Relaxed structures from a DFT study of the aqueous cleavage of the Ga-O bond of Ga(OH)2(H2O)-OGa(OH)2(H2O) (a cluster model of Ga2O3) by HF with H3O⁺; 3 further explicit waters, its parts already together

They can include metastable forms and fragments. Learned potentials proposed many of the starting structures.

The products' complex (1 F, 2 Ga, 18 H and 11 O atoms, charge +1, singlet), relaxed in B3LYP-D4 in a continuum of water:
32
pbc="F F F"
O -2.21 3.847 1.384
Ga -1.229 2.482 0.63
O -1.486 2.222 -1.207
O -1.57 0.892 1.559
O 0.636 2.654 0.679
Ga 0.851 -0.894 -0.988
O 1.651 0.934 -0.881
O -0.898 -0.228 -1.679
O 0.209 -0.805 0.889
F 1.567 -1.155 -2.679
O -2.527 -2.225 -0.716
O 2.562 -0.716 2.286
O 2.585 -1.705 -0.216
O 0.092 -2.808 -1.007
H -2.097 4.678 0.9
H -2.386 2.437 -1.495
H -1.654 -0.779 -1.372
H -2.48 0.578 1.456
H 1.744 1.371 -1.741
H -1.144 0.754 -1.512
H -0.54 -0.141 1.131
H 0.926 -0.698 1.555
H 2.748 -1.272 3.058
H -2.882 -2.164 0.185
H -3.22 -2.654 -1.242
H 1.247 1.627 -0.224
H 2.992 0.136 2.465
H 0.999 2.591 1.574
H 2.792 -1.384 0.7
H 3.363 -1.509 -0.765
H 0.253 -3.262 -1.851
H -0.893 -2.805 -0.875

The reactants' complex (1 F, 2 Ga, 18 H and 11 O atoms, charge +1, singlet), relaxed in B3LYP-D4 in a continuum of water:
32
pbc="F F F"
O -3.793 1.928 -1.205
Ga -2.664 0.521 -0.942
O -2.937 -0.375 0.674
O -2.378 -0.735 -2.289
O -0.837 1.019 -0.623
Ga 0.584 -0.294 -0.291
O 0.155 -1.184 -2.044
O 0.883 0.552 1.49
O -0.676 -1.654 0.564
F 3.074 -0.639 2.086
O 4.01 1.162 0.417
O -1.423 0.553 2.787
O 1.965 0.877 -1.158
O 2.094 -1.573 0.026
H -3.735 2.27 -2.11
H -3.802 -0.798 0.78
H -2.695 -0.448 -3.158
H 1.669 0.146 1.957
H 3.784 0.487 1.113
H 0.064 0.538 2.073
H -0.73 -2.5 0.091
H -1.623 -1.319 0.673
H -1.687 1.442 3.07
H 0.672 -0.839 -2.791
H 4.848 0.868 0.029
H -0.834 -1.055 -2.277
H -0.747 1.792 -0.043
H -2.071 0.297 2.086
H 1.626 1.754 -1.402
H 2.797 1.025 -0.588
H 2.578 -1.315 0.901
H 1.828 -2.504 0.103
